Q: What does r2SCAN give for Ba2BiZnO6 (space group Fm-3m)?
A: The bulk elastic modulus is 109 GPa.